First-principles data

1. MnO9Ra3Ta2 (space group P-3m1): r²SCAN+U largest sphere-integrated spin magnetic moment 4.30 Bohr magnetons
2. Sr2NiRhO6 (space group P21/c): r²SCAN+U largest sphere-integrated spin magnetic moment 1.66 Bohr magnetons, energy by which the best altermagnetic configuration is favored over the best non-altermagnetic one -13 meV per magnetic atom
3. MnO3Si clinopyroxene: r²SCAN+U largest sphere-integrated spin magnetic moment 4.23 Bohr magnetons, energy by which the best altermagnetic configuration is favored over the best non-altermagnetic one -0.7 meV per magnetic atom
4. AuPtTi2 (space group P4/mmm): r2SCAN largest sphere-integrated spin magnetic moment 0.72 Bohr magnetons
5. FeIr5W4 (space group P4/mmm): r2SCAN largest sphere-integrated spin magnetic moment 3.25 Bohr magnetons
6. Br4NpO (space group I4/m): r²SCAN+rVV10 largest sphere-integrated spin magnetic moment 1.26 Bohr magnetons
7. Ce2MnSe6Tl3 (space group C2/m): r²SCAN+rVV10 largest sphere-integrated spin magnetic moment 4.45 Bohr magnetons
8. BaF2FeO4P (space group P2_1/c): r²SCAN+U largest sphere-integrated spin magnetic moment 4.05 Bohr magnetons, energy by which the best altermagnetic configuration is favored over the best non-altermagnetic one -1.0 meV per magnetic atom
9. CrHfSi (space group Pnma): r2SCAN largest sphere-integrated spin magnetic moment 2.52 Bohr magnetons, energy by which the best altermagnetic configuration is favored over the best non-altermagnetic one -322 meV per magnetic atom
10. LuCoGe (space group Pnma): r2SCAN largest sphere-integrated spin magnetic moment 1.12 Bohr magnetons, energy by which the best altermagnetic configuration is favored over the best non-altermagnetic one -6.0 meV per magnetic atom
11. NpRb2S4 (space group I4/mmm): r²SCAN+rVV10 largest sphere-integrated spin magnetic moment 1.54 Bohr magnetons
12. CoGaIrZr (space group F-43m): r2SCAN largest sphere-integrated spin magnetic moment 1.52 Bohr magnetons
13. AgO6PtPu (space group P-31c): r2SCAN largest sphere-integrated spin magnetic moment 1.49 Bohr magnetons
14. Ba2CoN2 (space group C2/m): r2SCAN largest sphere-integrated spin magnetic moment 1.57 Bohr magnetons
15. MnTe6Tl2Zr2 (space group C2/m): r²SCAN+rVV10 largest sphere-integrated spin magnetic moment 4.41 Bohr magnetons
16. AlCrO3 (space group R-3): r²SCAN+U largest sphere-integrated spin magnetic moment 2.41 Bohr magnetons